Calculated properties

hexagonal lanthanum sesquioxide, complex formed by an oxygen vacancy and lanthanum-site germanium, charge 0, spin 1/2, on the O site with 4 La at a mean 2.39 Å, about Cs symmetry, nucleus: O with 4 La at 2.32 to 2.57 Å, part of the defect, 3.39 Å from the atom with the most spin by HSE06 (remark: this charge is never the stable one) => isotropic ¹⁷O hyperfine coupling a -6.21 MHz, axial ¹⁷O hyperfine coupling b (A∥ = a + 2b) -2.16 MHz, quadrupole coupling eQVzz/h of ¹⁷O -1.38 MHz, field-gradient asymmetry η 0.02, net spin on the atom (in its Voronoi cell) 0.026 electrons, net s spin on the atom (in its PAW sphere) 0.001 electrons
α-quartz SiO2(10-10) with 7.6 vicinal silanols per nm², etch step (*O)3Si(OH) + HF(g) + NH3(g) → (*O)2SiF(OH) + *OH + NH3(g) (HF breaking the Si-O back bond, with NH3 as the proton's relay), 1.31 nm² cell by HSE06-D3(BJ)//r2SCAN+rVV10 with a CCSD(T) cluster correction (remark: not checked against measurements; a proton is already shared or passed in the adsorbed state) => co-adsorption energy of both molecules before reaction (negative if bound) -1.52 eV
silicon (100)-(2×1) surface with one OH group and one hydrogen atom per dimer and the groups lined up on one side of the row, band of the bend of SiH bonded to three Si (2 modes per cell) at the reacting site before the step O-H* + HfCl4 → O-HfCl3* + HCl, 1.2 nm² cell by r2SCAN+rVV10 (remark: not checked against measurements) => infrared intensity (per cell, field normal to the surface) 0.9 km/mol
tetragonal strontium titanium trioxide [I4/mcm], titanium-site platinum, net spin 0 μB at charge 0 and 1 μB at charge -1 by HISS (remark: depends on the cell's size; may include a distortion of the host itself; such barriers missed their lab check, and real ones can be far lower) => classical capture barrier from the configuration-coordinate curves (electron capture at charge 0) 0.25 eV, classical capture barrier from the configuration-coordinate curves (hole capture at charge -1) 0.85 eV
gaseous BH2(NHtBu), name: (tert-butylamino)borane by G0W0@ωB97X-D3(BJ)//ωB97X-D3(BJ) => binding energy of occupied level 1 (counted from the highest, with levels of like energy grouped) 10.1 eV, binding energy of occupied level 2 (counted from the highest, with levels of like energy grouped) 11.6 eV, binding energy of occupied level 3 (counted from the highest, with levels of like energy grouped) 12.0 eV, binding energy of occupied level 4 (counted from the highest, with levels of like energy grouped) 12.5 eV, binding energy of occupied level 5 (counted from the highest, with levels of like energy grouped) 13.1 eV, binding energy of occupied level 6 (counted from the highest, with levels of like energy grouped) 13.4 eV
cubic diamond (carbon), substitutional niobium atom, charge -1, spin 1, about Td symmetry, nucleus: C with 4 C at 1.52 to 1.55 Å, 3.94 Å from the atom with the most spin, mean of 12 alike by r2SCAN on HSE06 geometries => net spin on the atom (in its Voronoi cell) 0.005 electrons
adsorbate-free Cu (111) facet, N atom (in a molecule with no bond to the surface; bonded to 3 C) of intact adsorbed NEt3, coverage 1.14 per nm² by PBEsol ΔSCF on r2SCAN+rVV10 geometries (remark: its lab check passed, but had no case like this; a charge-transfer final state, so the main line may lie higher) => core-level N 1s binding energy (from the Fermi level, calibrated to one measured line) 398.99 eV
(110) surface of NiF2, reaction Ni* + 2 F* + HCOOH(g) → Ni vacancy + NiF(HCOO)(g) + HF(g) at a top Ni atom (originally bonded to 5 F), 1.20 nm² cell by r2SCAN+rVV10 (remark: this method missed its lab check on which materials etch) => overall reaction energy per atom removed 5.34 eV
CF2CCHCCF adsorbed on Al/Cu-terminated θ-CuAl2(101) by r2SCAN+rVV10//rev-vdW-DF2 (remark: the same calculation in rev-vdW-DF2 missed its lab check on binding energies) => harmonic free energy of adsorption at 10 Pa (200 °C) -2.60 eV, harmonic free energy of adsorption at 10 Pa (300 °C) -2.28 eV, harmonic free energy of adsorption at 10 Pa (400 °C) -1.95 eV
2H-MoSe2 (P63/mmc) with I on 1% of the Se sites (3.2×10²⁰ cm⁻³), bulk layered crystal, periodic array of neutral dopants, at the undoped r2SCAN+rVV10 lattice, no spin-orbit coupling by r2SCAN on r2SCAN+rVV10 geometries (remark: not checked against measurements) => shift of the valence band edge on doping (aligned at the host's cores) -0.011 eV, spectral weight kept by the valence band edge 99 %, share of the valence band edge on I 0.1 %, spin splitting of the valence band edge (minority minus majority) 0.004 eV, shift of the conduction band edge on doping (aligned at the host's cores) -0.056 eV, spectral weight kept by the conduction band edge 79 %
pre-reactive complex for gas-phase ligand exchange between WH(O)2Cl and AlH3 to form WH2(O)2 and AlH2Cl, singlet by r2SCAN-D4//ωB97X-D3(BJ) (remark: not checked against measurements) => enthalpy at 298 K relative to the separated reactants -122.6 kJ/mol
vacancy on the Si site near the interface of the HfO2/SiO2 layers on Si(110), 4.4 Å into the Si from interface 1, the upper (110) face of Si against SiO2, at a site bonded to 4 Si, Fermi level at the VBM of Si, against Si by HISS (remark: one site in one model; a nearby site is lower; a lower state of another sort isn't counted; not checked against measurements) => formation energy (charge +1) 3.99 eV, formation energy (charge 0) 4.31 eV, formation energy (charge -2) 6.58 eV
complex formation in water (C7H6O3 + [Hf(OH)6]²⁻ → [Hf(C7H4O3)(OH)4]²⁻ + 2 H2O), ligand, in any protonation state: salicylate by LC-ωPBE-D3(BJ)/SMD//B3LYP-D4 with no outer waters (remark: not checked against measurements, and ωB97M-V/SMD's mean absolute error on binding constants is 9.3 log units) => log10 of the equilibrium constant at 25 °C 16.1
polar Pca2_1 Hf0.5Zr0.5O2(001) slab between the Ti faces of two TiN(111) electrodes shorted together, 8 cation planes thick, ordered alloy, rock-salt TiN strained to fit the film, abrupt single-domain model, polarization counted from cubic fluorite, with Y in place of all the outermost cations and 1/2 O removed for each outermost cation at its top interface by RPBE on r2SCAN+rVV10 geometries (remark: not checked against measurements; such voltages were far off in lab checks, mostly with the wrong sign) => built-in voltage (top electron barrier minus bottom, at zero displacement field) 0.69 V
the aqueous cleavage of the Si-Si bond of SiF-Si across the dimer of a nine-atom cage cut from Si(100) and capped with H (a cluster model of silicon) by water, 3 further explicit waters, in pure water, associative path by ωB97M-V/SMD//B3LYP-D4 (remark: this method missed its lab check) => electronic energy of the product complex relative to the separated reactants -117.8 kJ/mol
β-trisilicon tetranitride [P6_3/m], silicon-site magnesium, charge -2 by HSE06 (partly with r2SCAN force constants) + T-matrix (remark: not checked against measurements; the defect's scattering is probably a little low; a charged defect's resonance can depend on the cell's size; this method makes the pure crystal's conductivity far too high) => lowest resonant phonon-scattering frequency (sharp or broad, from the scattering phase shifts) 6.6 THz
amorphous oxide of In and Zn in the atomic ratio 5:1, O atom (bonded to 3 In; to 4 In without the defect; 2.83 Å from the defect) at an O vacancy with one H 2.8 Å away (charge -1; as H on metal; the missing O was bonded to 2 In and 1 Zn; the metals nearest to the vacant site are In at 1.8 Å, Zn at 1.9 Å, In at 2.5 Å, Zn at 2.7 Å and In at 3.6 Å) by LAK on r2SCAN geometries (remark: such values missed their lab check; a learned potential made the glass; it may ionize in a larger cell; metals trap two of the electrons, and in HSE06 such forms are almost never as stable as charge +1) => quadrupole coupling C_Q of ¹⁷O 3.19 MHz
a free-standing (001) film of 6 cation layers cut from tetragonal (P42/nmc) ZrO2, indexed on a 3.6 × 3.6 × 5.2 Å cell, bare by HSE06 on r2SCAN+rVV10 geometries (remark: not checked against measurements; it may have no barrier to the lower form; only metastable) => surface energy (mean of both faces) 1.27 J/m2, energy relative to the bulk monoclinic (P21/c) phase 437.6 meV per cation, magnitude of the difference between its faces' vacuum levels 0.00 eV
titanium trialuminide (Al3Ti) [I4/mmm], Ti on Al's site paired with interstitial Al, lowest such form found, D022 structure by RPBE + dilute-defect thermodynamics (remark: not checked against measurements) => effective (Arrhenius) formation energy at 300 °C (stoichiometric crystal) 3.32 eV, effective (Arrhenius) formation energy at 300 °C (0.2 at.% excess Al) 4.24 eV, effective (Arrhenius) formation energy at 300 °C (0.2 at.% excess Ti) 2.40 eV
[Fe(C9H6NO)(H2O)4]2+ in water, octahedral, sextet, ligand bound by 1 phenolic O and 1 ring N; ligand, in any protonation state: 8-hydroxyquinolinate by B3LYP-D4/C-PCM with no outer waters (remark: a ligand is largely a radical, so the oxidation state is only formal) => O-H bond length of the most positive H 0.972 Å, zero-point energy 597.0 kJ/mol, coordination number of Fe 6
near-interfacial C_i defect in the Al2O3-on-4H-SiC(0001) structure, 3.6 Å into the 4H-SiC from interface 2, the C face, (000-1), of 4H-SiC against Al2O3, bonded to 1 C + 3 Si at charge +2, bonded to 1 C + 3 Si at charge -2 by HSE06 (remark: one site in one model) => net spin moment (charge state 0) 0.00 μB, length of the C atom's shortest bond, to C (charge state 0) 1.386 Å, intrinsic atomic orbital (IAO) charge of the C atom (charge state 0) -0.73 e
amorphous oxide of In and Ga in the atomic ratio 1:1, O atom (bonded to 2 In and 1 Ga; 3.01 Å from the defect) at an O vacancy holding one H (charge +1; as H on metal; the missing O was bonded to 3 Ga; nearest metals Ga at 1.7 Å, Ga at 2.0 Å, Ga at 2.3 Å, Ga at 3.3 Å and In at 3.5 Å) by r2SCAN (remark: not checked against measurements; a learned potential made the glass; without the cell's charged background, about 0.2 eV higher per unit of positive charge; with the core hole its sign may differ) => initial-state O 1s binding-energy shift (relative to its element's mean in the defect-free film) -0.12 eV, initial-state O 1s binding-energy shift (relative to the same atom without the defect) 0.24 eV
bare monoclinic HfO2(-111), Ga atom (in C4H10Ga; bonded to 2 C, and to 2 O of the surface) of the adsorbed product of the step GaEt3 → GaEt2* + Et*, coverage 0.76 per nm² by HSE06 ΔSCF on r2SCAN+rVV10 geometries (remark: its lab check passed, but had no case like this; its calibration, in a metal, may not carry over; the product may have lower forms) => core-level Ga 2p3/2 binding energy (from the vacuum level of the adsorbate-free surface, calibrated to one measured line) 1122.05 eV
pristine CoSi2(111) terminated by a complete Si–Co–Si triple layer, N atom (in C8H24N4Ta; bonded to 2 C and Ta; one of 3 alike) of reacted Ta(NMe2)5 (split into C8H24N4Ta (on Co and Si) and C2H6N (on Si)), coverage 0.91 per nm² by r2SCAN ΔSCF on r2SCAN+rVV10 geometries (remark: not checked against measurements; other products may be lower) => core-level N 1s binding-energy shift (relative to N bonded to 2 C and Ta in gaseous Ta(NMe2)5, a mean over 5 such atoms, after adding the adsorbate-free surface's work function) 0.41 eV, initial-state part of the N 1s shift (relative to N bonded to 2 C and Ta in gaseous Ta(NMe2)5, a mean over 5 such atoms, after adding the adsorbate-free surface's work function) 2.53 eV, final-state (screening) part of the N 1s shift (relative to N bonded to 2 C and Ta in gaseous Ta(NMe2)5, a mean over 5 such atoms, after adding the adsorbate-free surface's work function) -2.12 eV